DFT results

Within DFT-HSE06, Br migration by the interstitial mechanism in zinc-blende ZnS (F-43m) (path: the lowest for long-range travel, charge +1) (remark: not checked against measurements) is found to have a lowest principal component of the activation elastic dipole tensor, transition state minus the orientation average of the ground state (positive if the crystal expands) of -2.6 eV, a ΔP_2 (ΔP_1 ≤ ΔP_2 ≤ ΔP_3), principal values of the saddle-point elastic dipole minus the orientation-averaged ground-state dipole, positive = expansive of -1.4 eV and a max. principal value of the migration dipole tensor, transition state minus orientational average of the ground state (> 0 for expansion) of 2.2 eV.

SiH4* → SiH3* + H* on the Ni-terminated δ-Ni2Si(100) surface (b < a < c setting) with 5.7 Cl/nm² preadsorbed (simulation cell of 1.05 nm² in the surface plane) was studied in rev-vdW-DF2 (remark: this method missed its lab check on clean surfaces' barriers), where its transition-state energy relative to the adsorbed reactant equals 0.37 eV, its reverse barrier height, E_b,rev, from products at infinite separation on the surface equals 0.53 eV, its transition-state energy relative to the gas-phase reactant equals -1.05 eV and its TS energy shift, covered minus clean surface, gas-referenced equals 0.54 eV.

Within DFT-r2SCAN, C on O's site next to Si on Ga's site in beta-Ga2O3 (C2/m) (charge -1, at a 4-fold site of O and a 4-fold site of Ga, Cs symmetry, local vibrational mode: the highest of 2, shared by the defect's C and Si) is found to have a mode kinetic energy fraction on the defect C of 0.79 and a mode kinetic energy fraction on the defect Si of 0.16.

Within r2SCAN ΔSCF on r2SCAN+rVV10 geometries, a Hf atom (in C6H16HfN2; bonded to 2 N, and to 3 O of the surface) of the adsorbed product of the step O-H* + O-Hf(NEtMe)3* → (O)2Hf(NEtMe)2* + HNEtMe (earlier: Hf(NEtMe)4 binds at O-H and loses NEtMe as HNEtMe) on HfO2 (amorphous, 6.7 surface OH per nm²) (at a coverage of 0.84/nm²) (remark: not checked against measurements; one small patch, and a learned potential made the glass; the product may have lower forms; less sure for a transition metal in a compound) is found to have a chemical shift of the Hf 4f7/2 binding energy relative to hafnium bonded to 4 nitrogen atoms in gaseous tetrakis(ethylmethylamido)hafnium of 0.04 eV, a Hf 4f7/2 ΔBE (initial state) relative to Hf bonded to 4 N in gaseous tetrakis(ethylmethylamino)hafnium of 0.76 eV and a screening contribution to the Hf 4f7/2 binding-energy shift relative to gas-phase tetrakis(ethylmethylamido)hafnium (Hf bonded to 4 N) of -0.72 eV.